Calculated properties

Cs2AlInC4O12 (P-1)
functional: SevenNet-0 (machine-learned potential)
remark: without LO-TO splitting
highest optical phonon frequency at Γ: 1497 1/cm

rhombohedral rubidium tribromide (R-3m, rhombohedral)
functional: DFT (r2SCAN)
elastic stiffness c11: 8.12 GPa
elastic stiffness c12: 7.00 GPa
elastic stiffness c13: 7.39 GPa
elastic stiffness c33: 15.67 GPa
elastic stiffness c44: -0.23 GPa

triclinic TiSOCl₆ (P-1, triclinic), ε_biax = -3% in the (001) plane, all other strains zero
functional: HSE06+D3(BJ)
computed band gap: 3.59 eV

monoclinic Na₂GeN₂ (C2/m, monoclinic)
functional: DFT (PBEsol)
density: 3.009 g/cc
mean nearest-neighbour distance: 1.982 Å
a-axis lattice constant: 5.094 Å
b: 5.097 Å
c-axis lattice parameter: 6.724 Å
cell angle beta (conventional cell): 112.0 °